DFT results

r2SCAN gives TiVFeRu (P4mm) an unscreened Drude ħω_p of 4.08 eV, a lowest bulk plasmon energy of 12.59 eV, a solar energy absorption of an opaque layer of 41 %, a visible transmittance T_vis at a film thickness of 10 nm of 14 %, a width of the hyperbolic region of 0.00 eV and an average interband contribution to Im(ε) in the 800–2500 nm range of 39.